Simulation summary

crystal, symmetry, case, method, remark, electron band mass [mₑ]
ordered CdSe0.5S0.5, P-4m2, -, GGA-PBE, -, 0.08
thorium tritelluride, P2_1/m, "free-standing 2D crystal, 1 layer", r²SCAN+D3(BJ), doubtful, 0.27
ordered Sn0.5Si0.5Ge2N4, Pm, -, DFT-LDA, -, 0.31
NbMo2ReS8, Pm, -, PBE+D3(BJ), -, 0.70
Mg5HgSTe2Se3, Cm, -, GLLB-SC, -, 0.23
Sn3Ge6SeS5Te3, P31m, -, GLLB-SC, -, 0.27
ordered MgSn0.5Ge0.5N2, Pc, -, GGA-PBE, -, 0.20
NaLiS2, C2/m, -, GGA-PBEsol, -, 0.54